Simulation summary

| Crystal | Space group | System | Theory | Remark | ΔE<sub>f</sub> [eV] | measured |
|---|---|---|---|---|---|---|
| NiFeMn | P3m1, No. 156 | neutral V<sub>Ni</sub>, 27-atom host supercell, chemical potentials taken from the elemental phases | DFT-PBEsol | doubtful | 2.06 | - |
| bcc tantalum | - | neutral V<sub>Ta</sub>, 32-atom host supercell, chemical potentials taken from the elemental phases | PET-OMat-S (machine-learned potential) | - | 2.62 | Ta (bcc, Im-3m): vacancy formation energy = 3.1 eV (quenched resistivity) |
| ordered AlP<sub>0.25</sub>As<sub>0.25</sub>Sb<sub>0.5</sub> | R3m, No. 160 | neutral As<sub>P</sub>, 32-atom host supercell, chemical potentials taken from the elemental phases | PBE+D3 | doubtful: it includes the strain energy of another functional's geometry | 0.04 | - |
| Ru<sub>3</sub>ThB<sub>2</sub> | P6/mmm, No. 191 | neutral V<sub>Ru</sub>, 36-atom host supercell, chemical potentials taken from the elemental phases | r2SCAN+D3(BJ)-ATM | doubtful: it includes the strain energy of another functional's geometry | 2.51 | - |
| Zr5Al2C3 | C2/m | neutral B interstitial, 30-atom cell, from the pure elements | DFT-PBE | doubtful: it includes the strain energy of another functional's geometry | -0.16 | - |
| w-BN | P63mc | neutral N-on-B antisite, 36-atom cell, N-rich | DFT-PBE | - | 7.21 | - |
| Ti<sub>2</sub>ZrN<sub>3</sub> | P-3m1, No. 164 | neutral V<sub>N</sub> (next to 6 Ti), 24-atom host supercell, chemical potentials taken from the elemental phases | DFT-PBE | - | 2.62 | - |
| NbZrBa<sub>2</sub>O<sub>6</sub> | P4/mmm, No. 123 | neutral V<sub>O</sub> (next to 1 Nb and 1 Zr), 30-atom host supercell, chemical potentials taken from the elemental phases | PW91 | doubtful: it includes the strain energy of another functional's geometry | 6.50 | - |